1. diffusion of the pair of substitutional Pt and a vacancy on Ni sites along the Σ5 (310)[001] symmetric tilt grain boundary in CsCl-type NiAl: RPBE (remark: not checked against measurements; a path might leave an antisite behind; a lower path may exist) E_m along [1-30] 2.69 eV, minimum migration barrier over directions, relative to the bulk value -1.09 eV, migration barrier in the easiest direction minus the bulk's, plus the segregation energy -1.54 eV
2. wurtzite-phase AlN(0001) layer between two tungsten (110) contacts held at the same potential, 8 cation planes thick, bcc W strained to fit the film, abrupt single-domain model, polarized from bottom to top, with one N vacancy in the layer of cation plane 5 from the bottom, one per 42 Å², neutral cell: r2SCAN+rVV10 (remark: not checked against measurements) d(vacancy–nearest Al) after relaxation 1.92 angstrom
3. the gas-phase protolysis RhF6 + CH3CH(CH3)OH → Rh(CH3CH(CH3)O)F5 + HF: ωB97X-D3(BJ) (remark: spin-contaminated) entropy of activation at 298 K with respect to the free reactants (doublet channel, 1 bar standard state) -139.1 J/(mol K), ΔE_ZPE (doublet TS minus separated reactants) -9.1 kJ/mol
4. wurtzite ZnS with Mg on 25% of the cation sites, stress-free, one quasi-random Zn36Mg12S48 cell: r2SCAN+rVV10 mass per unit volume 3.596 g/cm³, effective frequency of polar phonons polarized perpendicular to c 296 cm^-1, c-axis effective polar phonon wavenumber 291 cm^-1
5. monoclinic HfO2, complex formed by F in an interstitial position and a Nb atom occupying a Hf lattice site, charge -2, spin 1, about C1 symmetry, nucleus: O with 3 Hf at 2.14 to 2.25 Å and 1 Nb at 2.19 Å, 2.19 Å from the atom with the most spin: HSE06 hybrid DFT a_iso(¹⁷O) 0.82 MHz, anisotropic ¹⁷O hyperfine coupling constant b (A∥ = a + 2b) 2.03 MHz, electric quadrupole interaction constant eQV_zz/h of O-17 1.01 MHz, EFG asymmetry parameter η 0.57, local spin population from Voronoi analysis 0.064 electrons, spin-up minus spin-down p occupation in the atom's PAW sphere 0.012 electrons
6. N on Si's site near the interface of SiO2 on Si(001), 1.4 Å into the Si from interface 2, at a site bonded to 4 Si: TASK (remark: one site in one model; the same calculation in HSE06 missed its lab check) effective U for charge state 0 0.89 eV
7. atomic Cl adsorbed on Al/Co-terminated CoAl(110) precovered with 6.6 Cl per nm², 0.91 nm² cell: rev-vdW-DF2 (remark: this method missed its lab check on clean surfaces) adsorption energy, with more negative values meaning stronger binding -2.92 eV, change in adsorption energy relative to the clean surface (positive = weaker binding) 0.90 eV
8. adsorbate-free Cu(100), surface Cu atom (bonded to 8 Cu, and to Hf of the adsorbate; 0.3 Å below the adsorbate-free surface's top heavy atom) beside intact adsorbed HfCl4, coverage = 0.99/nm2: RPBE ΔSCF on r2SCAN+rVV10 geometries (remark: its lab check passed, but had no case like this) Cu 2p3/2 binding energy (referenced to the Fermi level, calibrated to one measured line) 933.27 eV, copper 2p3/2 core-electron binding energy shift (ΔCEBE) from the same level in the substrate 0.46 eV
9. non-crystalline Co35Ti65, quenched from the melt, started from a ferromagnetic spin configuration: DFT (PBEsol) (remark: a learned potential made the glass) gravimetric density 6.09 g/cm³
10. amorphous InZnO_x (In/Zn = 1/1), H atom (of a hydroxyl; nearest O at 1.002 and 1.64 Å; its O has Zn at 2.08 Å (which has 4 O), In at 2.25 Å (5 O), In at 2.39 Å (6 O)) at interstitial H (charge -1; as a hydroxyl; nearest metals In at 2.6 Å, Zn at 2.6 Å, In at 2.6 Å, In at 2.9 Å and Zn at 2.9 Å): r2SCAN meta-GGA (remark: such values missed their lab check, which had only other elements; a learned potential made the glass; metals trap two of the electrons, and in HSE06 such forms are almost never as stable as charge +1; includes a lasting rearrangement of the glass) nuclear quadrupole coupling constant C_Q of ²H 0.187 MHz, EFG asymmetry parameter η 0.03
11. Si(100)-(2×1):H with one H on each dimer atom, etch step (*Si)2(*SiH)SiH + H2O(g) + H2O(g) → (*Si)2SiH(OH) + *SiH2 + H2O(g) (H2O breaking the Si-Si dimer bond, with a second H2O as the proton's relay), 1.18 nm² slab cell: r2SCAN+rVV10 (remark: not checked against measurements) initial-state coadsorption energy E_coads for both molecules (negative values indicate binding) -0.66 eV
12. amorphous As2Se3, reaction Se-Se + HF → Se-F + H-Se of one molecule with one Se-Se bond, lowest found in a search over such bonds: PBE0-D3(BJ) on r2SCAN+rVV10 geometries (remark: the same calculation in r2SCAN+rVV10 missed its lab check on reaction energies; a learned potential made the glass; the attacked bond doesn't fully break) E(product) − E(empty glass) − E(free molecule) 1.31 eV
13. BN, primary N recoil, hexagonal BN structure, bonded to 3 B, 192-atom cell at 0 K, at r2SCAN+rVV10's lattice, kicked about 3° off [0001], 88° from pointing at a bonded neighbour, on a line that passes 0.2 Å from the B atom 3.2 Å ahead, one trajectory after a recoil of 32.6 eV: r2SCAN molecular dynamics potential energy relative to the perfect crystal at 2.65 fs 1.56 eV, potential energy relative to the perfect crystal at 3.72 fs 3.09 eV, potential energy relative to the perfect crystal at 5.36 fs 6.06 eV, potential energy relative to the perfect crystal at 7.66 fs 10.48 eV, potential energy relative to the perfect crystal at 11.57 fs 18.82 eV, potential energy relative to the perfect crystal at 17.4 fs 18.06 eV
14. wurtzite GaN, complex formed by a Fe atom occupying a Ga lattice site and a Cd atom occupying a Ga lattice site, charge -1, spin 5/2, about Cs symmetry, nucleus: N with 1 Fe at 1.90 Å, 2 Ga at 1.90 Å and 1 Cd at 2.19 Å, 1.9 Å from the atom with the most spin: HSE06 hybrid DFT isotropic ¹⁴N hfcc 6.13 MHz, nitrogen-14 anisotropic hyperfine parameter (A∥ − a)/2 0.81 MHz, ¹⁴N quadrupole coupling constant e²qQ/h 0.66 MHz, EFG asymmetry parameter η 0.57, local spin population from Voronoi analysis 0.220 electrons, integrated s spin density inside the atomic PAW sphere 0.012 electrons
15. scandium- and hydrogen-doped tetragonal Hf0.5Zr0.5O2 (space group P42/nmc) with Sc on 6.25% of the cation sites and H on 3.12% of the anion sites, zero pressure, one Hf15Zr15Sc2O62H2 SQS: r2SCAN meta-GGA (remark: not checked against measurements) mean optical dielectric constant 4.91
16. uncovered amorphous Al2O3 surface, one impact of a neutral 15 eV Ar atom, impinging along the normal, 0.1 Å from the highest Al atom, its line 0.10 Å from an Al 0.5 Å down from the top and 1.69 Å from an O at the top, 0 K slab, depth counted downward from the host's highest atom, negative above it: r2SCAN molecular dynamics (remark: the total energy wasn't well conserved; one trajectory, not a mean; a learned potential made the glass) potential energy change at 69.5 fs 6.64 eV, potential energy change at 95.3 fs 7.66 eV, potential energy change at 121.6 fs 6.75 eV, potential energy change at 162.4 fs 6.98 eV